First-principles data

r2SCAN+rVV10 run on CaCO3(10−14)/Ag(111) interface finished: spacing = 2.52 Å
r2SCAN+rVV10 run on KMgF3(100) [Pm-3m]/KGa3(112) [I-4m2] junction finished: work of separation = 0.441 J/m², shortest distance across = 2.65 Å, interface dipole = -0.0711 eV
r2SCAN+rVV10 run on Ga(111) [Cmce]/InAs(110) [F-43m] junction (remark: this method failed a lab check: work of separation) finished: work of separation = 1.13 J/m²
dielectric-dependent PBE0 run on amorphous Al0.9Ti0.1O1.55 on GaN (remark: a learned potential made the glass) finished: calculated insulator gap = 6.97 eV
r2SCAN+rVV10 run on two-layer MnTe2 finished: normal stiffness = 70.0 GPa/nm, shear stiffness = 22.6 GPa/nm, gap between the layers' outermost nuclei = 3.04 Å
r2SCAN+rVV10 with HSE06 band edges run on Cmc21 ZrGeTe4(010) on P-4m2 AlGaAs2(100) [zincblende (110)], fit 3 finished: valence offset (film less substrate) = 0.353 eV, conduction offset (film less substrate) = -0.759 eV
r2SCAN+rVV10 run on I4/mmm Hf3Te2(001) on Fm-3m CaO(100) finished: shortest distance across = 3.48 Å, interface dipole = 0.300 eV
HSE06 with r2SCAN's spin-orbit shift run on phosphorene/ZrSeS heterobilayer finished: calculated lower sheet's gap = 1.38 eV, calculated upper sheet's gap = 1.55 eV
r2SCAN+rVV10 run on GaN(11-20) [P63mc]/AgGaTe2(101) [I-42d] junction finished: work of separation = 0.672 J/m², shortest distance across = 2.20 Å, interface dipole = 0.232 eV
r2SCAN+rVV10 run on BaO(100) [Fm-3m]/La2O3(0001) [P-3m1] junction finished: work of separation = 0.631 J/m², shortest distance across = 2.39 Å, interface dipole = -1.44 eV
r2SCAN+rVV10 run on Ta(110) [Im-3m]/RuO2(110) [P42/mnm] junction finished: work of separation = 4.81 J/m², shortest distance across = 1.88 Å, contact potential = -0.439 eV
r2SCAN+rVV10 with HSE06 band edges run on film of Mg2Si(111) [Fm-3m] on MgTe(10-10) [P63mc] finished: valence offset (film less substrate) = 1.63 eV, conduction offset (film less substrate) = -0.941 eV
r2SCAN+rVV10 run on TbZn(110) [Pm-3m]/Y3TaO7(100) [C2221] junction (remark: this method failed a lab check: work of separation) finished: work of separation = 1.68 J/m²
r2SCAN+rVV10 with HSE06 band edges run on film of Sr2GeSe4(100) [Ama2] on HfO2(100) [P42/nmc], fit 4 finished: valence offset (film less substrate) = 1.58 eV, conduction offset (film less substrate) = -2.09 eV
r2SCAN+rVV10 with HSE06 band edges run on R-3m Pt3Te4(0001) on P-31m SrSb2O6(10-11) (remark: this method failed a lab check: a barrier's change between two metals on one substrate) finished: electron barrier = 1.46 eV, hole barrier = 3.39 eV
r2SCAN+rVV10 with HSE06 band edges run on film of Ga2O3(0001) [R-3c] on InP(111)B [F-43m] finished: valence offset (film less substrate) = -1.60 eV, conduction offset (film less substrate) = 1.65 eV